crystal & space group & system & functional & remark & result \\
\hline
RhBi2 & P21/c & - & r2SCAN meta-GGA & - & net magnetization 0.0 μB per atom \\
Cs2NaLaBr6 & I4/m, tetragonal & - & r2SCAN meta-GGA & - & formation energy per atom -2.1 eV per atom \\
Mg2BeF6(21-30) slab & P-31m, trigonal & - & r2SCAN meta-GGA & - & surface energy σ 0.3 J m⁻² \\
CaLu2O4 & Pnma, orthorhombic & - & HSE06 hybrid DFT & - & calculated direct gap Eg^dir 5.32 eV \\
Rb5GdO4 & I-4m2, tetragonal & - & r2SCAN meta-GGA & - & calculated direct gap Eg^dir 0.95 eV \\
NiPtGe & P-62m & - & r2SCAN meta-GGA & - & formation energy per atom -0.3 eV per atom \\
PdPb2(110) slab & I4/mcm, tetragonal & - & r2SCAN+rVV10 & - & E_vac − EF 4.0 eV \\
TlYS2 & R-3m, rhombohedral & - & r2SCAN+rVV10 & - & mass density 5.76 g/cm3; E_hull (compound itself excluded from the hull) -38 meV/atom; cohesive energy 4.95 eV per atom \\
arsenic-doped ZnTe with a dopant concentration of 10^16.7 cm⁻³, grown at 650 °C and anion share 0.2 & - & - & HSE (33% exact exchange) defect energies in mass action & - & log10 of the free hole concentration p in cm⁻³ 16.68; base-10 logarithm of the equilibrium solubility in cm⁻³ 19.04; chemical-potential supersaturation -0.860 eV \\
Y2MgNi2 & P4/mbm & (211) surface, no spin & r2SCAN meta-GGA & - & surface energy σ 1.2 J m⁻² \\
ZnTe with 10% CdTe, doped with 10^19.29 cm⁻³ As, grown at 1000 °C with anion share 0.5 & - & - & HSE (33% exchange) with PBEsol spin-orbit shift & - & acceptor depth 0.0515 eV \\
RbGeBr3 & Pc, monoclinic & - & r2SCAN+rVV10 & - & mass density 3.89 g/cm3; cohesive energy 3.05 eV per atom \\
H3CO–Si–Si–Br dimer under +1% strain & - & - & DFT (PBE) & - & ΔE(strain + steric) 0.09 eV per dimer \\
Ag with 0.14% Cu, 40 nm grains and Σ5(310) boundaries & - & - & PBE segregation energy in McLean's isotherm & - & intragranular solute concentration 0.098 at% \\
CaScGe2(001) slab & P21/m, monoclinic & - & r2SCAN meta-GGA & - & E_vac − EF 2.4 eV \\
thallium-doped SnS with a dopant concentration of 10^17.7 cm⁻³, grown at 360 °C and anion share 1 & - & - & HSE (33% exact exchange) defect energies in mass action & in holes, at the solubility limit & doping limit in cm⁻³ (log10) 19.22 \\